First-principles data

With PBEsol, we obtain for a neutral K monovacancy (V_K) in K2Y4Cu4Se9 (potassium yttrium copper selenide) (C2/m) (38-atom supercell) (remark: doubtful: it relaxed to a cell whose proportions differ from the given one's by over 8%) a theoretical largest Eg near the Fermi energy of 0.703 eV and a theoretical HOMO-LUMO gap of 0.000 eV.